Compound; Symmetry; Theory; Result
Pd3Ti5; P4/mmm; r2SCAN; "mean atoms-in-molecules (AIM) basin volume for Ti 12.4 Å³; mean atoms-in-molecules (AIM) basin volume for Pd 20.8 Å³"
KNaTeBr6; P312; r2SCAN+rVV10; "mean atoms-in-molecules (AIM) basin volume for K 22.3 Å³; mean atoms-in-molecules (AIM) basin volume for Na 9.3 Å³; mean atoms-in-molecules (AIM) basin volume for Te 19.7 Å³; mean atoms-in-molecules (AIM) basin volume for Br 42.5 Å³"
NiFe2Cr; I4/mmm; r2SCAN; "mean atoms-in-molecules (AIM) basin volume for Cr 10.6 Å³; mean atoms-in-molecules (AIM) basin volume for Fe 11.8 Å³; mean atoms-in-molecules (AIM) basin volume for Ni 12.7 Å³"
MoTi3C4; I4/mmm; r2SCAN; "mean atoms-in-molecules (AIM) basin volume for Ti 7.7 Å³; mean atoms-in-molecules (AIM) basin volume for Mo 11.1 Å³; mean atoms-in-molecules (AIM) basin volume for C 11.7 Å³"
NH4BeCl3; P1; r2SCAN+rVV10; "mean atoms-in-molecules (AIM) basin volume for N 15.5 Å³; mean atoms-in-molecules (AIM) basin volume for H 3.1 Å³; mean atoms-in-molecules (AIM) basin volume for Be 1.8 Å³; mean atoms-in-molecules (AIM) basin volume for Cl 30.9 Å³"
PuURb2S4; P2/m; r2SCAN+rVV10; "mean atoms-in-molecules (AIM) basin volume for Rb 27.7 Å³; mean atoms-in-molecules (AIM) basin volume for U 21.4 Å³; mean atoms-in-molecules (AIM) basin volume for Pu 21.2 Å³; mean atoms-in-molecules (AIM) basin volume for S 32.3 Å³"
Al3Pu2Ge; R-3m; r2SCAN; "mean atoms-in-molecules (AIM) basin volume for Pu 22.4 Å³; mean atoms-in-molecules (AIM) basin volume for Al 16.4 Å³; mean atoms-in-molecules (AIM) basin volume for Ge 24.7 Å³"
Ni6CoHf2; C2/m; r2SCAN; "mean atoms-in-molecules (AIM) basin volume for Hf 12.8 Å³; mean atoms-in-molecules (AIM) basin volume for Co 11.7 Å³; mean atoms-in-molecules (AIM) basin volume for Ni 12.5 Å³"
MnP-type PtGe; Pnma; r2SCAN; "mean atoms-in-molecules (AIM) basin volume for Pt 19.1 Å³; mean atoms-in-molecules (AIM) basin volume for Ge 13.7 Å³"
Ga3Y3Si2; Cmcm; r2SCAN; "mean atoms-in-molecules (AIM) basin volume for Y 16.8 Å³; mean atoms-in-molecules (AIM) basin volume for Ga 22.7 Å³; mean atoms-in-molecules (AIM) basin volume for Si 24.2 Å³"
Pd2AgSe4; Fd-3m; r2SCAN; "mean atoms-in-molecules (AIM) basin volume for Ag 23.8 Å³; mean atoms-in-molecules (AIM) basin volume for Pd 16.1 Å³; mean atoms-in-molecules (AIM) basin volume for Se 24.9 Å³"
YRhAl2; Cmcm; r2SCAN; "mean atoms-in-molecules (AIM) basin volume for Y 15.9 Å³; mean atoms-in-molecules (AIM) basin volume for Rh 33.0 Å³; mean atoms-in-molecules (AIM) basin volume for Al 13.2 Å³"
Nb3MnCa3N8; R-3m; r2SCAN; "mean atoms-in-molecules (AIM) basin volume for Ca 11.5 Å³; mean atoms-in-molecules (AIM) basin volume for Mn 7.8 Å³; mean atoms-in-molecules (AIM) basin volume for Nb 10.1 Å³; mean atoms-in-molecules (AIM) basin volume for N 14.1 Å³"
Ti3SbN; C2/m; r2SCAN; "mean atoms-in-molecules (AIM) basin volume for Ti 12.2 Å³; mean atoms-in-molecules (AIM) basin volume for Sb 27.7 Å³; mean atoms-in-molecules (AIM) basin volume for N 11.4 Å³"
Pt2MnZr; I4/mmm; r2SCAN; "mean atoms-in-molecules (AIM) basin volume for Zr 12.3 Å³; mean atoms-in-molecules (AIM) basin volume for Mn 11.6 Å³; mean atoms-in-molecules (AIM) basin volume for Pt 21.1 Å³"
Co8Mn4Sm; I4/mmm; r2SCAN; "mean atoms-in-molecules (AIM) basin volume for Sm 16.9 Å³; mean atoms-in-molecules (AIM) basin volume for Mn 11.9 Å³; mean atoms-in-molecules (AIM) basin volume for Co 13.5 Å³"